CH4 adsorbed on fluorinated hexagonal La2O3(0001), with 15.0 F per nm², coverage 0.83 per nm², intact
functional: r2SCAN+rVV10
remark: one of several forms of this termination; the surface is metastable, as it has a lower form
closest bonding distance of adsorbate C to surface La: 3.19 Å
largest adsorption-induced change in C-H bond length: 0.004 Å